Calculated properties

Q: What does r2SCAN+D3(BJ) give for NbTiCP (#123)?
A: The volume is 13.1 Å³/atom.

Q: What does GFN1-xTB (tight binding) give for anatase TiO2 (#141) (+2% biaxial strain parallel to (001)) (remark: doubtful)?
A: The hole effective mass (harmonic mean over directions) is 1.436 mₑ.
When unstrained TiO2 (anatase, I41/amd) is measured, the hole mass is 0.8 m_e (298 K).

Task: estimate the r2SCAN+D3(BJ) result for ScC2 (#191) (constrained to the ScB2 lattice).
Answer: average DOS within approximately ±0.2 eV of the Fermi level 0.466 states/eV per atom, avg. Fermi velocity v_F 6.265 10⁵ m/s, directionally averaged bare plasma frequency 7.736 eV, ω_p (basal plane) 8.546 eV, c-axis Drude plasma frequency 5.784 eV and directionally averaged resistivity–mean free path product 5.998 10⁻¹⁶ Ω m²

Task: estimate the PBE0@PBE result for hexagonal La2O3 (P-3m1) (at 5 GPa).
Answer: calculated lowest direct bandgap 6.519 eV
Experimentally, La2O3 (C-form, Ia-3) has an optical gap of 5.6 eV (film, onset of strong absorption, UV absorption edge).